An O atom (bonded to 2 Ga and 1 Zn; 3.42 Å from the defect) at interstitial H (charge -1; as a hydroxyl; nearest metals Zn at 2.4 Å, In at 2.7 Å, Ga at 2.7 Å, Zn at 2.7 Å and In at 2.8 Å) in amorphous oxide with a metal composition of In:Ga:Zn = 1:3:2 was studied in r2SCAN meta-GGA (remark: not checked against measurements; a learned potential made the glass; metals trap two of the electrons, and in HSE06 such forms are almost never as stable as charge +1; includes a lasting rearrangement of the glass; without the cell's charged background, about 0.2 eV higher per unit of positive charge; with the core hole its sign may differ), where its O 1s binding energy shift in the initial-state approximation, relative to the O mean in the pristine film equals -0.48 eV and its O 1s BE shift (initial state only, same atom, defective minus pristine) equals -0.16 eV. Within rev-vdW-DF2//r2SCAN+rVV10, the reaction O-H* + SiMe2(NMe2)2 → O-SiMe2(NMe2)* + HNMe2 (SiMe2(NMe2)2 = bis(dimethylamino)dimethylsilane) on amorphous SiO2 with 4.1 OH per nm² (1.45 nm² cell) (remark: r2SCAN+rVV10 missed its lab check on barriers; one patch of a glass that a learned potential made; the slab has a lower form) is found to have an activation energy from the adsorbed state of 0.55 eV and a transition-state energy relative to the separated reactants of -0.68 eV. The reaction nPrCOOH → C4H7O2* + H* (by O-H scission, opening one of the surface's Si-N bonds; nPrCOOH = butanoic acid) on amorphous Si3N4 with 4.3 NH2 and 4.3 NH per nm² (1.16 nm² cell, gas at 10 Pa) was studied in transition-state theory on r2SCAN+rVV10 (remark: this method missed its lab check on sticking probabilities; its edge-sharing tetrahedra may be unusually reactive; one patch of a glass that a learned potential made; the product can fall back, so it assumes a further step that takes 1 s; the slab has a lower form; with estimated vibrations), where its log10 of the net turnover frequency in s⁻¹ at 150 °C, neglecting competing reactions equals -0.6, its log10 of the net turnover frequency in s⁻¹ at 250 °C, neglecting competing reactions equals -3.1, its log10 of the net turnover frequency in s⁻¹ at 350 °C, neglecting competing reactions equals -4.9 and its log10 of the net turnover frequency in s⁻¹ at 450 °C, neglecting competing reactions equals -6.1. monoclinic P21/c HfO₂ doped with 6.25% Si on the cation sites (epitaxially strained to the (111) plane of the polar phase at -1% biaxial strain, in its own lowest-energy orientation, single Hf₃₀Si₂O₆₄ SQS) was studied in r2SCAN+rVV10 (remark: the monoclinic phase is strongly distorted), where its average AIM (Bader) charge of Si equals 3.30 e, its average AIM (Bader) charge of Hf equals 2.73 e and its average AIM (Bader) charge of O equals -1.38 e. Within HSE06 ΔSCF on r2SCAN+rVV10 geometries, a Hf atom (in C9H24HfN3; bonded to 3 N, and to O of the surface) of the adsorbed product of the step O-H* + Hf(NEtMe)4 → O-Hf(NEtMe)3* + HNEtMe on Ge(100)-(2×1), with one OH and one H on each dimer, and every OH on the same side of the row (coverage 0.78 per nm²) (remark: its lab check passed, but had no case like this; its calibration, in a metal, may not carry over; the product may have lower forms; less sure for a transition metal in a compound) is found to have a BE(Hf 4f7/2) relative to E_vac of the surface prior to adsorption (single-line experimental calibration) of 19.95 eV. Within optB88-vdW//r2SCAN+rVV10, tricarbonyl(trimethylenemethane)ruthenium adsorbed on a full inhibitor layer of ethanethiol (bound by EtSH → C2H5S* + ½ H2; 6.1 per nm²) on bare Cu(111) surface (1.48 nm² periodic slab model) (remark: not checked against measurements) is found to have a molecular adsorption energy (negative if bound) of -0.41 eV. the reaction Al(CH3CH(CH2)CH3)3* → Al(CH3CH(CH2)CH3)2* + CH3CH(CH2)CH3* on Al-terminated θ-CuAl2(001) precovered with 21.9 Cu per nm² (1.83 nm² cell) was studied in optB88-vdW//rev-vdW-DF2 (remark: the same calculation in rev-vdW-DF2 missed its lab check on clean surfaces' barriers; the layer has a lower arrangement that the search missed; the layer is metastable), where its activation energy from the adsorbed reactant equals 0.24 eV and its apparent activation energy relative to the gas-phase reactant equals -2.09 eV. A sodium substitutional on silicon (Na_Si) in 3C-SiC (F4̄3m, no. 216) (neutral defect with 3 unpaired electrons) was studied in r2SCAN + T-matrix (remark: not checked against measurements; leaves out scattering by the defect's spin or reorientation; the change in the bonds probably reaches beyond the atoms calculated), where its ν_res for phonon scattering equals 5.2 THz.